Calculations on bcc W Σ3 (111)[1-10] symmetric tilt grain boundary containing Sn solute (1 solute atom per 0.70 nm²) with RPBE (remark: the same calculation in r2SCAN missed its lab check) yield a minimum segregation energy over all sites, relative to a substitutional site in bulk W (negative if bound) of -1.54 eV.